Calculated properties

formula & case & theory & remark & result \\
\hline
aqueous cleavage of the Ti-N bond of Ti(OOH)(OH)2-NHTi(OH)3 (a cluster model of titanium nitride in peroxide) by HO2⁻ (keeping its O-O bond) & 3 added explicit waters, c(etchant) = 1 mol/L, via initial addition of the new group to the metal & PBE0-D3(BJ)/SMD//B3LYP-D4 & this method missed its lab check; includes the metal's uptake of water; the metal may hold too few waters; forms with a further bridge, which can be much lower, were left out & complexation free energy at 25 °C (reactant complex minus separated reactants) -51.8 kJ/mol; Gibbs free energy of the first intermediate (bond intact, new non-water ligand on the metal) relative to the separated reactants at 25 °C -22.6 kJ/mol; relative free energy of the second transition structure (H transfer) at 25 °C, with the sum of the isolated reactants set to zero -23.9 kJ/mol; Gibbs free energy of the second intermediate (bond intact, new non-water ligand on the metal) relative to the separated reactants at 25 °C -66.4 kJ/mol; ΔG of INT3 vs. separated reactants (bond intact, new ligand other than H2O on the metal, 25 °C) -49.2 kJ/mol; Gibbs free energy of TS3 (H transfer) relative to the separated reactants at 25 °C -53.5 kJ/mol \\
aqueous cleavage of the Si-C bond of Si(OH)2-CH2 in the ring Si(OH)2CH2(SiH2CH2) (a cluster model of SiC or SiCO) by OH⁻ & 3 extra explicit H2O, [etchant] = 1 M, associative pathway & ωB97M-V/C-PCM//B3LYP-D4 & this method missed its lab check & complexation free energy at 25 °C (reactant complex minus separated reactants) -3.8 kJ/mol; activation free energy from the separated reactants to the first transition state (Si–O bond formation) at 25 °C 38.7 kJ/mol; free energy of the adduct intermediate relative to the isolated reactants at 25 °C 21.2 kJ/mol; free energy of the second transition state (Si–C bond breaking and hydrogen transfer) relative to the isolated reactants at 25 °C 32.5 kJ/mol; free energy of the product complex with respect to the isolated reactants at 25 °C -164.4 kJ/mol \\
cleavage of the Ti–O bond of TiF3–OSi(OH)3, a molecular model of titanium silicate, by HF together with H3O⁺ in water & pathway with the new ligand coordinating to the metal first, 3 additional explicit waters, preformed etchant complex at 1 mol/L & ωB97M-V/SMD//B3LYP-D4 & this method missed its lab check; includes the metal's uptake of water; the metal may hold too few waters; forms with a further bridge, which can be much lower, were left out & complexation free energy at 25 °C (reactant complex minus separated reactants) -16.3 kJ/mol; free energy of TS1 (Ti–F formation with H transfer) relative to the isolated reactants at 25 °C 8.8 kJ/mol; Gibbs free energy of the first intermediate (bond intact, new non-water ligand on the metal) relative to the separated reactants at 25 °C -32.5 kJ/mol; relative free energy of the second transition structure (H transfer) at 25 °C, with the sum of the isolated reactants set to zero -25.2 kJ/mol; Gibbs free energy of the second intermediate (bond intact, new non-water ligand on the metal) relative to the separated reactants at 25 °C -36.7 kJ/mol; Gibbs energy ΔG of the Ti–O bond-breaking transition state TS3 at 25 °C referenced to infinitely separated reactants -0.8 kJ/mol \\
the aqueous cleavage of the Ge-O bond of Ge(OGeH3)2(OH)-OGeH3 (a cluster model of GeO2) by HCl & 3 further explicit waters, etchant at 1 mol/L, its parts already together, associative path & r2SCAN-D4/SMD//B3LYP-D4 & this method missed its lab check & complexation free energy at 25 °C (reactant complex minus separated reactants) 3.3 kJ/mol; free energy of TS1 (Ge–Cl formation with H transfer) relative to the isolated reactants at 25 °C 18.0 kJ/mol; Gibbs energy change from the separated reactants to the first intermediate (adduct) at 25 °C 18.2 kJ/mol; Gibbs energy ΔG of the 2nd intermediate (addition complex) relative to the infinitely separated reactants at 25 °C 18.7 kJ/mol; G(TS2) − G(separated reactants) for the Ge–O bond-breaking step at 25 °C 31.7 kJ/mol; free energy of the product complex with respect to the isolated reactants at 25 °C 16.6 kJ/mol \\
aqueous GaF2(H2O)-OGa(OH)2(H2O) + HCl reaction (Ga–O cleavage, Ga2O3 cluster model) & pathway with the new ligand coordinating to the metal first, 3 additional explicit waters, preformed etchant complex at 1 mol/L & LC-ωPBE-D3(BJ)/SMD//B3LYP-D4 & this method missed its lab check; includes the metal's uptake of water; the metal may hold too few waters; forms with a further bridge, which can be much lower, were left out & complexation free energy at 25 °C (reactant complex minus separated reactants) -42.1 kJ/mol; activation free energy from the separated reactants to the first transition state (Ga–Cl bond formation) at 25 °C -10.9 kJ/mol; G(TS2) − G(separated reactants) for the Ga–O bond-breaking step at 25 °C -15.4 kJ/mol \\
the aqueous oxidation of the Si-Si bond of SiH(SiH3)(OH)-SiH3 (a cluster model of silicon) by peracetic acid with HF & 3 further explicit waters, etchant at 1 mol/L, its parts already together, multistep oxidation & r2SCAN-D4/SMD//B3LYP-D4 & this method missed its lab check & complexation free energy at 25 °C (reactant complex minus separated reactants) 12.2 kJ/mol; free energy of TS1 (Si–O formation with H transfer) relative to the isolated reactants at 25 °C 52.6 kJ/mol; free energy of the adduct intermediate relative to the isolated reactants at 25 °C 48.9 kJ/mol; second transition-state free energy at 25 °C for silicon–oxygen bond formation with hydrogen transfer and cleavage of the Si–Si and O–O bonds, referenced to infinitely separated reactants 48.7 kJ/mol; free energy of the product complex with respect to the isolated reactants at 25 °C -499.8 kJ/mol \\
cleavage of the Si-N bond in Si(NH2)2(OH)-NH2 (Si3N4 cluster model) by aqueous F⁻ in the presence of NH4⁺ & 3 extra explicit H2O, [preassociated etchant] = 1 M, associative mechanism & ωB97M-V/C-PCM//B3LYP-D4 & this method missed its lab check & complexation free energy at 25 °C (reactant complex minus separated reactants) 14.1 kJ/mol; activation free energy from the separated reactants to the first transition state (Si–F bond formation) at 25 °C 39.9 kJ/mol; free energy of the adduct intermediate relative to the isolated reactants at 25 °C -16.4 kJ/mol; G(TS2) − G(separated reactants) for the Si–N bond-breaking step at 25 °C -2.4 kJ/mol; free energy of the product complex with respect to the isolated reactants at 25 °C -60.7 kJ/mol \\
F⁻-induced Mo–O bond scission in the MoO3 model cluster MoO2(OH)-OMoO2OH in water & 6 added explicit waters, c(etchant) = 1 mol/L, via initial addition of the new group to the metal & ωB97M-V/SMD//B3LYP-D4 & this method missed its lab check; includes the metal's uptake of water; the metal may hold too few waters; forms with a further bridge, which can be much lower, were left out & complexation free energy at 25 °C (reactant complex minus separated reactants) -38.2 kJ/mol; free energy of TS1 (Mo–F formation with H transfer) relative to the isolated reactants at 25 °C -17.5 kJ/mol; ΔG of the intermediate vs. separated reactants (bond intact, new ligand other than H2O on the metal, 25 °C) -63.7 kJ/mol; free energy of the product complex with respect to the isolated reactants at 25 °C -37.5 kJ/mol \\
Si–O cleavage reaction Si(CH3)2(OH)–OSiH3 + OH⁻ + N(CH3)4⁺ in water (cluster model of low-κ OSG) & 3 extra explicit H2O, [preassociated etchant] = 1 M, associative mechanism & LC-ωPBE-D3(BJ)/SMD//B3LYP-D4 & this method missed its lab check & complexation free energy at 25 °C (reactant complex minus separated reactants) -8.2 kJ/mol; activation free energy from the separated reactants to the first transition state (Si–O bond formation) at 25 °C 59.8 kJ/mol; free energy of the adduct intermediate relative to the isolated reactants at 25 °C 49.7 kJ/mol; G(TS2) − G(separated reactants) for the Si–O bond-breaking step at 25 °C 57.5 kJ/mol; free energy of the product complex with respect to the isolated reactants at 25 °C -7.5 kJ/mol \\
aqueous cleavage of the Si-O bond of Si(CH3)2-O in the ring Si(CH3)2O(SiH2O)3 (a cluster model of a low-k organosilicate) by water & in neat water with 3 additional explicit waters, direct route without adduct formation & r2SCAN-D4/SMD//B3LYP-D4 & this method missed its lab check & complexation free energy at 25 °C (reactant complex minus separated reactants) 22.3 kJ/mol; G(TS) − G(separated reactants) at 25 °C for forming Si-O, breaking Si-O and transferring 4 H 118.0 kJ/mol; free energy of the product complex with respect to the isolated reactants at 25 °C 25.6 kJ/mol \\
aqueous-phase acidic hydrolysis of the silicon–nitrogen bond by H3O⁺ in silicon nitride modeled as the Si(OH)3-NHSiH3 cluster & 2 extra explicit H2O, [etchant] = 1 M, associative pathway & ωB97M-V/SMD//B3LYP-D4 & this method missed its lab check & complexation free energy at 25 °C (reactant complex minus separated reactants) 15.2 kJ/mol; activation free energy from the separated reactants to the first transition state (Si–O bond formation) at 25 °C 23.6 kJ/mol; free energy of the adduct intermediate relative to the isolated reactants at 25 °C 5.9 kJ/mol; ΔG(TS2, Si–N cleavage + H transfer) vs. separated reactants at 25 °C 34.3 kJ/mol; free energy of the product complex with respect to the isolated reactants at 25 °C -43.4 kJ/mol \\
aqueous cleavage of the Si-O bond of Si(CH2CH2CF3)(OH)2-OSiH3 (a cluster model of a low-k film or a silane's monolayer) by water (helped by H3PO4) & 3 extra explicit H2O, [etchant] = 1 M, associative pathway & ωB97M-V/SMD//B3LYP-D4 & this method missed its lab check & complexation free energy at 25 °C (reactant complex minus separated reactants) 34.3 kJ/mol; Gibbs energy change from the separated reactants to the first intermediate (adduct) at 25 °C 76.6 kJ/mol; Gibbs energy ΔG of the 2nd intermediate (addition complex) relative to the infinitely separated reactants at 25 °C 97.8 kJ/mol; Gibbs energy ΔG at 25 °C of transition state 3 (silicon–oxygen bond cleavage accompanied by hydrogen transfer) referenced to infinitely separated reactants 99.0 kJ/mol; free energy of the product complex with respect to the isolated reactants at 25 °C 51.5 kJ/mol \\
aqueous cleavage of the Si-O bond of Si(OSi(OH)3)(OH)2-OSi(OH)3 (a cluster model of SiO2) by water (helped by H3PO4) & 3 extra explicit H2O, [etchant] = 1 M, associative pathway & r2SCAN-D4/SMD//B3LYP-D4 & this method missed its lab check & complexation free energy at 25 °C (reactant complex minus separated reactants) -9.2 kJ/mol; free energy of the adduct intermediate relative to the isolated reactants at 25 °C 44.7 kJ/mol; Gibbs free energy of TS2 (Si–O bond cleavage with 2 H transfers) relative to the separated reactants at 25 °C 58.6 kJ/mol; free energy of the product complex with respect to the isolated reactants at 25 °C 6.6 kJ/mol \\
H3PO4-assisted hydrolysis of the Si–Si bond in the silicon cluster model SiH(OH)2-SiH3 in aqueous solution & direct mechanism with no adduct intermediate, 3 additional explicit waters, etchant concentration 1 mol/L & r2SCAN-D4/SMD//B3LYP-D4 & this method missed its lab check & complexation free energy at 25 °C (reactant complex minus separated reactants) 11.2 kJ/mol; relative free energy of the TS (Si-O formation, Si-Si cleavage and 2 H transfers, separated reactants = 0, 25 °C) 94.0 kJ/mol; free energy of the product complex with respect to the isolated reactants at 25 °C -96.1 kJ/mol \\
aqueous cleavage of the Zn-O bond of Zn(OH)(H2O)2-OSn(OH)3 (a cluster model of an oxide of In, Ga, Zn or Sn, such as IGZO or ITO) by water & hydrolysis in pure H₂O, 3 explicit waters in addition to the reactants & LC-ωPBE-D3(BJ)/SMD//B3LYP-D4 & this method missed its lab check; includes the metal's uptake of water; the metal may hold too few waters; forms with a further bridge, which can be much lower, were left out & complexation free energy at 25 °C (reactant complex minus separated reactants) -98.2 kJ/mol; Gibbs energy of activation Δ‡G from separated reactants (zinc–oxygen bond cleavage, T = 25 °C) -64.0 kJ/mol; free energy of the product complex with respect to the isolated reactants at 25 °C -71.8 kJ/mol \\
aqueous cleavage of the Si-O bond of Si(OH)3-OGe(OH)3 (a cluster model of SiGe's oxide) by HF with HCl & 3 extra explicit H2O, [preassociated etchant] = 1 M, associative mechanism & PBE0-D3(BJ)/SMD//B3LYP-D4 & this method missed its lab check & complexation free energy at 25 °C (reactant complex minus separated reactants) 0.2 kJ/mol; activation free energy from the separated reactants to the first transition state (Si–F bond formation) at 25 °C 55.2 kJ/mol; Gibbs energy change from the separated reactants to the first intermediate (adduct) at 25 °C 25.0 kJ/mol; relative free energy of the second transition structure (H transfer) at 25 °C, with the sum of the isolated reactants set to zero 26.4 kJ/mol; Gibbs energy ΔG of the 2nd intermediate (addition complex) relative to the infinitely separated reactants at 25 °C 13.8 kJ/mol; Gibbs energy ΔG of the Si–O bond-breaking transition state TS3 at 25 °C referenced to infinitely separated reactants 21.6 kJ/mol \\
the aqueous cleavage of the Si-Cl bond of Si(SiH3)3-Cl (a cluster model of silicon after a halogen's etch) by water & 4 further explicit waters, in pure water, associative path & r2SCAN-D4/SMD//B3LYP-D4 & this method missed its lab check & complexation free energy at 25 °C (reactant complex minus separated reactants) 27.4 kJ/mol; activation free energy from the separated reactants to the first transition state (Si–O bond formation) at 25 °C 31.9 kJ/mol; free energy of the adduct intermediate relative to the isolated reactants at 25 °C 24.2 kJ/mol; ΔG(TS2, Si–Cl cleavage + H transfer) vs. separated reactants at 25 °C 20.8 kJ/mol; free energy of the product complex with respect to the isolated reactants at 25 °C -3.8 kJ/mol \\
the aqueous cleavage of the Ga-N bond of Ga(OH)F(H2O)-NHGa(OH)2(H2O) (a cluster model of GaN) by HF & 3 further explicit waters, etchant at 1 mol/L, a path on which the metal first binds the new group & r2SCAN-D4/SMD//B3LYP-D4 & this method missed its lab check; includes the metal's uptake of water; the metal may hold too few waters; forms with a further bridge, which can be much lower, were left out & complexation free energy at 25 °C (reactant complex minus separated reactants) -18.1 kJ/mol; activation free energy from the separated reactants to the first transition state (Ga–F bond formation) at 25 °C -6.5 kJ/mol; ΔG of the intermediate vs. separated reactants (bond intact, new ligand other than H2O on the metal, 25 °C) -36.4 kJ/mol; G(TS2) − G(separated reactants) for the Ga–N bond-breaking step at 25 °C 29.7 kJ/mol; free energy of the product complex with respect to the isolated reactants at 25 °C -43.4 kJ/mol \\
the aqueous cleavage of the B-N bond of B(NH2)(OH)-NHB(NH2)2 (a cluster model of boron nitride) by H3PO4 & 3 further explicit waters, etchant at 1 mol/L, associative path & PBE0-D3(BJ)/SMD//B3LYP-D4 & this method missed its lab check & complexation free energy at 25 °C (reactant complex minus separated reactants) -6.1 kJ/mol; free energy of TS1 (B–O formation with H transfer) relative to the isolated reactants at 25 °C 19.2 kJ/mol; Gibbs energy change from the separated reactants to the first intermediate (adduct) at 25 °C -31.5 kJ/mol; ΔG(separated reactants → TS2) at 25 °C with 2 H transfers in TS2 -12.9 kJ/mol; Gibbs energy ΔG of the 2nd intermediate (addition complex) relative to the infinitely separated reactants at 25 °C -44.3 kJ/mol; Gibbs energy ΔG of the B–N bond-breaking transition state TS3 at 25 °C referenced to infinitely separated reactants 1.8 kJ/mol \\
aqueous Zr(OH)3-OZr(OH)3 + HF reaction (Zr–O cleavage, ZrO2 cluster model) & 4 added explicit waters, c(etchant) = 1 mol/L, via initial addition of the new group to the metal & ωB97M-V/C-PCM//B3LYP-D4 & this method missed its lab check; includes the metal's uptake of water; the metal may hold too few waters; forms with a further bridge, which can be much lower, were left out & complexation free energy at 25 °C (reactant complex minus separated reactants) -130.5 kJ/mol; activation free energy from the separated reactants to the first transition state (Zr–F bond formation) at 25 °C -91.4 kJ/mol; Gibbs free energy of the first intermediate (bond intact, new non-water ligand on the metal) relative to the separated reactants at 25 °C -177.9 kJ/mol; ΔG(separated reactants → TS2) at 25 °C with 2 H transfers in TS2 -140.3 kJ/mol; Gibbs free energy of the second intermediate (bond intact, new non-water ligand on the metal) relative to the separated reactants at 25 °C -186.8 kJ/mol; relative free energy of TS3 (2 H transfers, 25 °C, isolated reactants = 0) -119.5 kJ/mol \\
Si–N bond cleavage in the silicon nitride cluster model Si(NHSiH3)(OH)2-NHSiH3 by HF with HCl in aqueous solution & 3 extra explicit H2O, [preassociated etchant] = 1 M, associative mechanism & r2SCAN-D4/SMD//B3LYP-D4 & this method missed its lab check & complexation free energy at 25 °C (reactant complex minus separated reactants) 0.7 kJ/mol; relative Gibbs free energy of TS1 (Si-F bond forming and 3 H transfers, 25 °C, separated reactants set to zero) 25.1 kJ/mol; free energy of the adduct intermediate relative to the isolated reactants at 25 °C -23.3 kJ/mol; G(TS2) − G(separated reactants) for the Si–N bond-breaking step at 25 °C -11.6 kJ/mol; free energy of the product complex with respect to the isolated reactants at 25 °C -67.9 kJ/mol \\